DFT results

Q: What does PBEsol give for ordered Hg₀.₄Zn₀.₆S₀.₈Se₀.₂ (space group R3m)?
A: The electron effective mass is 0.06 m_e.

Q: What does PBEsol give for the (100) surface of K3AuGe4 (space group Pmmn) (9.9 Å film)?
A: The work function is 2.9 eV.

Q: What does PBE+D3(BJ) give for a sheet of Mo3WS4Se4 (space group R3m) (2 layers) (remark: doubtful)?
A: The ionization potential is 4.4 eV.

Task: estimate the PBEsol result for a (100)-oriented surface of C11b Cr₂Al (thickness t = 5.8 Å) (remark: doubtful).
Answer: density of states within about 0.2 eV of the Fermi level 1.026 states/eV per atom